Computed values

| formula | symmetry | functional | net magnetization [μB/atom] |
|---|---|---|---|
| BiAu3I6 | P-31m, #162 | r²SCAN+rVV10 | 0.00 |
| YbAuBi | P63mc, #186 | r²SCAN+rVV10 | 0.00 |